Calculated properties

crystal; space group; case; functional; result
ordered NbW₀.₅Mo₀.₅; Fm-3m; -; SevenNet-0 (machine-learned potential); "longitudinal wave speed cL in a polycrystal 5.018 km/s; S-wave velocity of the polycrystalline material 1.812 km/s; ΘD (elastic) 238.2 K"
RuMo₃N₄; P-3m1; -; PBEsol; electronic density of states near the Fermi level (within about 0.2 eV) 0.611 states/eV per atom
Ge₃As₄; P-43m; with the lattice vectors of Sn₃As₄; HSE06; calculated bandgap 0.34 eV
Ti2Al5Ag; Amm2; -; PBEsol+SOC; calculated bandgap 0.00 eV